Calculated properties

Compound	Space group	Case	Method	Electron work function [eV]	observed
VCrAl(101̄4) slab	No. 164	-	DFT-r2SCAN	4.10	-
W₄Mo(210) slab	No. 87	-	DFT-r2SCAN	4.42	-
Mn₂CoZn(221) slab	No. 136	-	DFT-r2SCAN	4.54	-
NbSn(100) slab	No. 198	-	DFT-r2SCAN	4.12	-
SrPdSi(210) slab	No. 198	-	DFT-r2SCAN	3.54	-
CuAuGa₂Al₂(011̄8) slab	No. 166	-	DFT-r2SCAN	4.63	-
TiMo₂Si(110) slab	No. 131	-	DFT-r2SCAN	4.10	-
CaMn₄C₄(100) slab	No. 87	-	DFT-r2SCAN	2.25	-
CoNi(100) slab	No. 62	-	DFT-PBEsol	4.98	-
Co₃Ga(001) slab	No. 123	-	DFT-r2SCAN	4.57	-
ZrNb₂N₂(101̄0) slab	No. 194	-	DFT-PBEsol	3.70	-
Sr2CoPd6	Fm-3m	(331) surface	DFT-r2SCAN	3.67	-
Y₂Rh₃AuHg₂(211) slab	No. 47	-	r2SCAN+rVV10	4.30	-
RuIr₂O₆(110) slab	No. 136	-	DFT-r2SCAN	5.82	-
LuNi₃H(221) slab	No. 221	nonmagnetic calculation	DFT-r2SCAN	4.03	-
CoZn₂Sn(100) slab	No. 136	nonmagnetic calculation	DFT-PBEsol	4.31	-
TaV₅C₃(310) slab	No. 12	-	DFT-r2SCAN	3.62	-
BaGe₂(112̄2) slab	No. 164	-	DFT-r2SCAN	2.97	-
Mo₂C(112̄1) slab	No. 162	-	DFT-r2SCAN	4.67	Mo2C (phase not stated): work function 4.74 eV
LiV₇As₈(110) slab	No. 12	-	DFT-r2SCAN	4.15	-
TiW	Fd-3m	(210) surface	r2SCAN+rVV10	4.09	-
Pd₆CuCd₅(100) slab	No. 71	-	DFT-r2SCAN	4.28	-
ThCr2Si2-type BaPd₂As₂(103) slab	-	-	DFT-r2SCAN	3.43	-
LaMn₂Si₂(105) slab	No. 139	-	DFT-r2SCAN	3.47	-